pristine (100) surface of TiN, reaction [C6H4N3]* + Ru(EtCp)2 → EtCp* + [C6H4N3]Ru(EtCp)* (Ru(EtCp)2 = bis(ethylcyclopentadienyl)ruthenium) at a full inhibitor layer of benzotriazole (bound by benzotriazole → C6H4N3* + ½ H2; 5.0 per nm²), less one molecule per cell,, 1.78 nm² supercell, gas pressure 10 Pa
functional: transition-state theory on rev-vdW-DF2//r2SCAN+rVV10
remark: not checked against measurements; from a constrained structure, not a true saddle; the final products' energy is unknown; with estimated vibrations
log10 of the net rate per site in s⁻¹ at 150 °C, ignoring competing reactions: -107.3
log10 of the net rate per site in s⁻¹ at 250 °C, ignoring competing reactions: -87.0
log10 of the net rate per site in s⁻¹ at 350 °C, ignoring competing reactions: -73.1

amorphous InGaZnO4 with 6.9 OH per nm², reaction [C4H9S]* + MoO2Cl2 → Cl* + [C4H9S]MoO2Cl at a full inhibitor layer of butanethiol (bound by BuSH + OH* → C4H9S* + H2O; 5.2 per nm²), less one molecule per cell,, 1.16 nm² cell, gas at 10 Pa
functional: transition-state theory on r2SCAN+rVV10
remark: not checked against measurements; an unconfirmed saddle; one patch of a glass that a learned potential made; the slab has a lower form; with estimated vibrations
Arrhenius activation energy of the reaction from the adsorbed state at 400 °C: 0.26 eV
log₁₀ of the Arrhenius prefactor for the surface reaction starting from the adsorbed state, in s⁻¹, at 400 °C: 13.2
log10 of the rate constant from the adsorbed state in s⁻¹ at 400 °C: 11.3
log10 of the reverse rate constant in s⁻¹ at 400 °C: 10.9
lg of the reactive collision probability at the surface at 400 °C: -1.4

GeSi3 (P-4m2), Ag_Ge, atomically ordered alloy, each species in equilibrium with its pure elemental phase
functional: r2SCAN with HSE06 band edges
remark: not checked against measurements
formation energy ΔEf with the Fermi level at the center of the bandgap: 2.70 eV
most stable charge state with the Fermi level at midgap: 0.00 e

(101) surface of α-cristobalite SiO2 with a single-silanol density of 4.9 nm⁻², O atom (in Cl3HHfLaO2; bonded to Hf and La) of the adsorbed product of the step La-O-H* + HfCl4 → La-O-HfCl3* + HCl (earlier: LaCp3 binds at O-H and loses Cp as CpH, then H2O replaces the grafted group's Cp with OH, releasing CpH (twice)), surface concentration Γ = 0.61 nm⁻²
functional: HSE06 ΔSCF on r2SCAN+rVV10 geometries
remark: its lab check passed, but had no case like this; the product may have lower forms
O 1s XPS binding energy referred to the vacuum level of the surface before adsorption and calibrated to a single measured peak: 535.37 eV
oxygen 1s core-electron binding energy shift (ΔCEBE) from the same level in the substrate: -2.59 eV

amorphous In-Zn oxide (In:Zn = 1:5), Zn atom (bonded to 3 O and 1 H; to 4 O without the defect; 1.81 Å from the defect) at an O vacancy holding one H (charge +1; as H on metal; the missing O was bonded to 4 Zn; nearest metals Zn at 2.0 Å, Zn at 2.1 Å, Zn at 2.2 Å, Zn at 2.6 Å and Zn at 3.6 Å)
functional: r2SCAN
remark: such values missed their lab check; a learned potential made the glass; includes a lasting rearrangement of the glass
⁶⁷Zn quadrupole coupling constant (C_Q): -25.5 MHz
quadrupolar asymmetry: 0.83

gaseous Si(nPr)Cl3, name: trichloro(propyl)silane
functional: ωB97M-V//ωB97X-D3(BJ)
remark: not checked against measurements
vertical IE: 10.98 eV
adiabatic ionisation energy: 10.05 eV
vertical electron detachment energy of the anion: 2.44 eV

NO/Ni(111)
functional: rev-vdW-DF2
remark: this method missed its lab check
adsorption energy ΔE_ads (exothermic negative): -2.66 eV
ΔEf (vs. NH3(g), H2O(g), H2(g)): 1.56 eV

free-standing Hf0.5Zr0.5O2 slab (parent phase: polar orthorhombic Pca21, orientation: (101), cation layers: 8), P along c, Hf and Zr ordered on alternate planes, 3 NH substituted for as many O per 37 Å² on each face
functional: one-shot HSE06 on r2SCAN+rVV10 orbitals and geometries
remark: not checked against measurements
E_rel of the parent crystal (reference: bulk monoclinic P21/c): 66.1 meV per cation

the gas-phase ion-pair formation e⁻ + Mo(CO)(CNMe) → Mo(CNMe)⁻ + CO⁺ + e⁻, CNMe: methyl isocyanide
functional: ωB97M-V//ωB97X-D3(BJ)
remark: not checked against measurements; a ground state's spin is unsure; spin-contaminated
reaction threshold energy from thermochemistry at 0 K: 14.75 eV

Σ3 [1-10] (77-2)/(1 1 10) asymmetrical tilt grain boundary in bcc niobium
functional: r2SCAN
closest Nb-Nb approach: 2.49 angstrom

gaseous Al(SiH2CH3)(CH3)Cl
functional: ωB97X-D3(BJ)
dipole moment μ: 1.30 D

Al-doped W(110) (one substitutional dopant, site 2.2 Å below the surface)
functional: r2SCAN+rVV10 on rescaled rev-vdW-DF2 geometries
remark: the same calculation in rev-vdW-DF2 missed its lab check on pure metals
substitution energy of Al for W relative to bulk Al and bulk W: 0.21 eV
solute segregation energy (zero at the corresponding site 4.4 Å deep, negative where this site is more stable): 0.15 eV

F at the Σ9 (221)[1-10] symmetric tilt grain boundary in fcc Cu, substituting for Cu 1.4 Å from the boundary plane, one solute atom per 0.77 nm²
functional: r2SCAN
remark: this method missed its lab check
impurity segregation energy with respect to the substitutional position in bulk Cu (negative = attractive): -0.53 eV

amorphous Al2O3 film surface with an areal OH density of 7.2/nm², Mo(CO)6 adsorbed on a full inhibitor layer of 1,3-dimethylimidazol-2-ylidene (bound by IMe → IMe*; 0.9 per nm²), 1.11 nm² supercell, gas pressure 10 Pa
functional: transition-state theory on optB88-vdW//r2SCAN+rVV10
remark: not checked against measurements; one patch of a glass that a learned potential made; the slab has a lower form; with estimated vibrations
log10 θeq of the intact molecule at 250 °C, neglecting reactions: -3.7

MoCl2* dissociation to MoCl* + Cl* over the hexagonal MoSi2(10-11) surface with Si termination
functional: rev-vdW-DF2
remark: the barrier may be too low, as DFT didn't follow the whole path; the barrier may be far too high, as the path may not begin at the reactant's lowest pose; the path may not begin at the reactant's pose
molybdenum-chlorine distance in the activated complex (bond being broken): 2.82 angstrom
TS imaginary mode frequency with a frozen slab (absolute value): 76 cm⁻¹
net Bader charge of the adsorbate at the transition state: -0.57 e
ZPE correction to the forward barrier: -0.01 eV

otherwise hydrogen-terminated Si(110) surface, band of the antisymmetric stretch of H bonded to two Si (one mode per cell) at the reacting site after the step SiH3* → SiH* + H2(g) (at two bonded surface atoms (Si-SiH3 and Si-H)), cell area 1.3 nm²
functional: rev-vdW-DF2
remark: not checked against measurements; the product may have lower forms
absolute IR intensity A per cell (E-field perpendicular to the surface): 54 km/mol